Simulation summary

amorphous In-Ga oxide (In:Ga = 1:1), In atom (bonded to 5 O; 3.89 Å from the defect) at interstitial H (charge +1; as a hydroxyl; nearest metals Ga at 2.3 Å, Ga at 2.4 Å, Ga at 2.7 Å, Ga at 2.8 Å and In at 2.9 Å) | HSE06 on r2SCAN geometries (remark: such values missed their lab check, which had only other elements; a learned potential made the glass) | ¹¹⁵In nuclear quadrupole coupling constant (C_Q): 278 MHz
amorphous InGaZnO_x (In/Ga/Zn molar ratio 3/2/1), In atom (with a share of the trapped electrons; neighbours O at 2.16, 2.17, 2.21, 2.22 and 2.28 Å; nearest metal In at 2.92 Å; 4.47 Å from the defect) at interstitial H (charge -1; as a hydroxyl; nearest metals Ga at 2.3 Å, Ga at 2.5 Å, In at 2.6 Å, In at 3.1 Å and In at 3.2 Å) | HSE06 on r2SCAN geometries (remark: such values missed their lab check, which had only other elements; a learned potential made the glass; metals trap two of the electrons, and in HSE06 such forms are almost never as stable as charge +1; includes a lasting rearrangement of the glass) | ¹¹⁵In nuclear quadrupole coupling constant (C_Q): -103 MHz | quadrupole asymmetry parameter η: 0.70
a-In-Ga-O (cation ratio In:Ga = 2:1), In atom (neighbours O at 2.09, 2.12, 2.18 and 2.21 Å; H at 1.81 Å; nearest metal Ga at 3.20 Å; 1.81 Å from the defect) at an O vacancy holding two H (charge 0; as two H on metals; the missing O was bonded to 2 In and 2 Ga; nearest metals In at 1.9 Å, Ga at 2.1 Å, In at 2.1 Å, Ga at 2.9 Å and Ga at 3.4 Å) | r2SCAN meta-GGA (remark: such values missed their lab check, which had only other elements; a learned potential made the glass; includes a lasting rearrangement of the glass) | ¹¹⁵In nuclear quadrupole coupling constant (C_Q): -166 MHz | quadrupole asymmetry parameter η: 0.54
amorphous In-Zn oxide (In:Zn = 2:1), In atom (bonded to 5 O and 1 H; to 6 O without the defect; 1.99 Å from the defect) at an O vacancy holding one H (charge +1; as H on metal; the missing O was bonded to 4 In; nearest metals In at 1.9 Å, In at 2.1 Å, In at 2.4 Å, In at 2.6 Å and In at 3.3 Å) | r2SCAN meta-GGA (remark: such values missed their lab check, which had only other elements; a learned potential made the glass) | ¹¹⁵In nuclear quadrupole coupling constant (C_Q): -173 MHz | quadrupole asymmetry parameter η: 0.83
amorphous InGaZnO_x (In/Ga/Zn molar ratio 10/1/1), In atom (bonded to 5 O at 2.07 to 2.31 Å), non-defective cell, melt-quench realization 7 | LAK on r2SCAN geometries (remark: such values missed their lab check, which had only other elements; a learned potential made the glass) | ¹¹⁵In nuclear quadrupole coupling constant (C_Q): -166 MHz
a-In-Zn-O (cation ratio In:Zn = 1:5), In atom (bonded to 5 O; to 6 O without the defect; 2.56 Å from the defect) at an O vacancy holding one H (charge -1; as H on metal; the missing O was bonded to 2 In and 1 Zn; nearest metals In at 1.7 Å, Zn at 1.8 Å, In at 2.6 Å, Zn at 2.8 Å and In at 3.0 Å) | HSE06 on r2SCAN geometries (remark: such values missed their lab check, which had only other elements; a learned potential made the glass; it may ionize in a larger cell; metals trap two of the electrons, and in HSE06 such forms are almost never as stable as charge +1) | ¹¹⁵In nuclear quadrupole coupling constant (C_Q): 263 MHz
amorphous InGaZnO_x (In/Ga/Zn molar ratio 2/1/2), In atom (neighbours O at 2.04, 2.15, 2.30, 2.34 and 2.39 Å; H at 1.85 Å; nearest metal Zn at 3.03 Å; 1.85 Å from the defect) at an O vacancy holding two H (charge 0; as two H on metals; the missing O was bonded to 2 In and 1 Zn; nearest metals Zn at 2.0 Å, In at 2.1 Å, Zn at 2.9 Å, In at 3.1 Å and Zn at 3.4 Å) | LAK on r2SCAN geometries (remark: such values missed their lab check, which had only other elements; a learned potential made the glass; includes a lasting rearrangement of the glass) | ¹¹⁵In nuclear quadrupole coupling constant (C_Q): -385 MHz | quadrupole asymmetry parameter η: 0.44
amorphous InGaZnO_x (In/Ga/Zn molar ratio 5/1/6), In atom (bonded to 5 O; 3.56 Å from the defect) at an O vacancy holding one H (charge -1; as H on metal; the missing O was bonded to 2 In and 1 Ga; nearest metals Ga at 1.6 Å, In at 1.7 Å, In at 2.4 Å, Zn at 3.3 Å and Zn at 3.7 Å) | LAK on r2SCAN geometries (remark: such values missed their lab check, which had only other elements; a learned potential made the glass; it may ionize in a larger cell; metals trap two of the electrons, and in HSE06 such forms are almost never as stable as charge +1; the sign means little, as η is near 1) | ¹¹⁵In nuclear quadrupole coupling constant (C_Q): -275 MHz
In₂O₃ in the amorphous phase, In atom (bonded to 6 O at 2.05 to 2.32 Å), non-defective cell, melt-quench realization 5 | r2SCAN with semicore states (remark: such values missed their lab check, which had only other elements; a learned potential made the glass) | ¹¹⁵In nuclear quadrupole coupling constant (C_Q): -157 MHz
a-In-Zn-O (cation ratio In:Zn = 5:1), In atom (bonded to 6 O; 2.81 Å from the defect) at interstitial H (charge +1; as a hydroxyl; nearest metals In at 2.4 Å, In at 2.6 Å, Zn at 2.8 Å, In at 2.8 Å and In at 2.8 Å) | HSE06 on r2SCAN geometries (remark: such values missed their lab check, which had only other elements; a learned potential made the glass) | ¹¹⁵In nuclear quadrupole coupling constant (C_Q): 174 MHz
amorphous InGaZnO4 of low density (5.53 g/cm³), In atom (bonded to 5 O; to 6 O without the defect; 3.74 Å from the defect) at interstitial H (charge +1; as a hydroxyl; nearest metals In at 2.5 Å, In at 2.6 Å, Ga at 2.9 Å, In at 3.2 Å and In at 3.5 Å) | LAK on r2SCAN geometries (remark: such values missed their lab check, which had only other elements; a learned potential made the glass) | ¹¹⁵In nuclear quadrupole coupling constant (C_Q): -348 MHz
a-In-Zn-O (cation ratio In:Zn = 1:2), In atom (bonded to 6 O; 3.70 Å from the defect) at an O vacancy holding two H (charge +2; as one H on metal and a hydroxyl; the missing O was bonded to 1 In and 3 Zn; nearest metals Zn at 1.7 Å, In at 1.9 Å, Zn at 2.2 Å, Zn at 2.7 Å and In at 3.3 Å) | HSE06 on r2SCAN geometries (remark: such values missed their lab check, which had only other elements; a learned potential made the glass; the sign means little, as η is near 1) | ¹¹⁵In nuclear quadrupole coupling constant (C_Q): -106 MHz